Simulation summary

ScTi<sub>2</sub>Fe<sub>3</sub> (space group P4/mmm), point defect Ta<sub>Ti</sub>, 1 in 8 / PET-OMAD-S (machine-learned potential) / substitution energy 0.05 eV
SnPt<sub>4</sub>S<sub>7</sub>Se<sub>3</sub> (space group P3m1), point defect Bi<sub>Pt</sub> (site 3 of 4), 1 in 12 / DFT (LDA) (remark: doubtful: it includes the strain energy of another functional's geometry) / substitution energy 1.40 eV
gamma-Ba<sub>4</sub>Ta<sub>2</sub>O<sub>9</sub> (space group P6<sub>3</sub>/m), point defect Rb<sub>Ba</sub> (site 3 of 3), 1 in 8 / DFT-r2SCAN / substitution energy 4.40 eV
TiNbSi<sub>2</sub>As<sub>2</sub> (space group P4mm), substitutional vanadium on the titanium site, 1 in 4 / DFT-r2SCAN / substitution energy 0.76 eV
La<sub>6</sub>Ru<sub>2</sub>Zn (space group C2/m), point defect Ga<sub>Zn</sub>, 1 in 4 / SOGGA (remark: doubtful: it includes the strain energy of another functional's geometry) / substitution energy -0.63 eV
IrCo<sub>2</sub>Cu<sub>2</sub>Al<sub>5</sub> (space group C2/m), point defect Ga<sub>Al</sub> (next to 3 Al, 3 Co, 3 Cu and 2 Ir), 1 in 15 / SevenNet-l3i5 (machine-learned potential) / substitution energy 0.44 eV
β-strontium orthosilicate (space group P2<sub>1</sub>/c), point defect Ba<sub>Sr</sub> (8-fold site), 1 in 8 / TM (remark: doubtful: it includes the strain energy of another functional's geometry) / substitution energy 0.41 eV
Ag<sub>2</sub>BiInS<sub>4</sub> (space group Pmn2<sub>1</sub>), point defect Hg<sub>In</sub>, 1 in 4 / BEEF-vdW (remark: doubtful: it includes the strain energy of another functional's geometry) / substitution energy 2.08 eV
IrCo<sub>3</sub>Ag<sub>3</sub>Cu (space group P-4m2), point defect Rh<sub>Ir</sub>, 1 in 4 / SevenNet-0 (machine-learned potential) (remark: doubtful: it relaxed to a cell whose proportions differ from the given one's by over 8%) / substitution energy -0.53 eV
Sc2InS4 (space group I41/amd), Se substituting for S, 1 in 16 / DFT-PBEsol / substitution energy 0.43 eV
α-SrSiO3 (space group C2/c), S substituting for O (site 4 of 5), 1 in 18 / DFT-HSE06 (remark: doubtful: it includes the strain energy of another functional's geometry) / substitution energy 3.13 eV
TiRuPtAl (space group P4mm), point defect Mn<sub>Ti</sub>, 1 in 8 / DFT-PBEsol / substitution energy 1.10 eV
Ti<sub>4</sub>CuAl<sub>3</sub> (space group P3m1), point defect In<sub>Al</sub> (next to 9 Al and 3 Cu), 1 in 12 / DFT-PBEsol / substitution energy 0.63 eV
RhAs3 (space group Im-3), Fe substituting for Rh, 1 in 8 / r2SCAN+rVV10 / substitution energy 1.54 eV
TaMoN (space group P4/nmm), point defect La<sub>Ta</sub>, 1 in 8 / r2SCAN+SOC / substitution energy 1.71 eV
Ca2Zn3In (space group Cm), Ga substituting for In, 1 in 4 / r2SCAN+SOC (remark: doubtful: it includes the strain energy of another functional's geometry) / substitution energy -0.07 eV
GeSiN<sub>2</sub>O (space group Pc), point defect Se<sub>O</sub> (next to 1 Ge and 1 Si), 1 in 8 / DFT-r2SCAN (remark: doubtful: the cell isn't fully relaxed) / substitution energy 5.28 eV
Ni<sub>5</sub>InP (space group P4/mmm), point defect Sb<sub>P</sub>, 1 in 4 / DFT-HSE06 / substitution energy 2.20 eV
WB (space group C2/c), Br substituting for B, 1 in 14 / r2SCAN+SOC (remark: doubtful: it includes the strain energy of another functional's geometry) / substitution energy 9.42 eV
HfZrCS (space group P-6m2), F substituting for S (next to 6 Hf), 1 in 8 / MS0 (remark: doubtful: it includes the strain energy of another functional's geometry) / substitution energy 0.14 eV
4H-zinc sulfide (space group P6<sub>3</sub>mc), point defect Sn<sub>S</sub> (site 1 of 2), 1 in 16 / DFT-PBEsol / substitution energy 4.24 eV
Ti<sub>3</sub>Mo<sub>3</sub>Ru<sub>7</sub> (space group R3m), point defect Hf<sub>Mo</sub> (next to 4 Mo and 12 Ru), 1 in 12 / r2SCAN-L (remark: doubtful: it includes the strain energy of another functional's geometry) / substitution energy -2.04 eV
kesterite-type CZTS, point defect Ta<sub>Zn</sub>, 1 in 5 / r2SCAN+SOC / substitution energy 1.73 eV
Sn<sub>2</sub>Si<sub>2</sub>Ge<sub>3</sub> (space group Cm), point defect In<sub>Sn</sub> (site 2 of 4), 1 in 12 / DFT (LDA) (remark: doubtful: it includes the strain energy of another functional's geometry) / substitution energy 0.25 eV